{"formula": "Co2Rh3NiAl6", "sg": "Pm", "xc": "r2SCAN", "mean bond length between the Rh site and its 14 nearest neighbours [Å]": 2.708}